Calculated properties

Q: What does r²SCAN give for the 99Ru Mössbauer spectrum of RuRhP (space group Pnma)?
A: The isomer shift against Ru metal (Ru) is -0.38 mm/s, the quadrupole coupling (Ru) is -0.18 mm/s, the field gradient Vzz (Ru) is -2.28 ×10²¹ V/m² and the field gradient's asymmetry (Ru) is 0.76.

Q: What does r²SCAN give for the 99Ru Mössbauer spectrum of As12Ru4Sr skutterudite?
A: The isomer shift against Ru metal (Ru) is -0.39 mm/s, the quadrupole coupling (Ru) is 0.54 mm/s, the field gradient Vzz (Ru) is 6.99 ×10²¹ V/m² and the field gradient's asymmetry (Ru) is 0.00.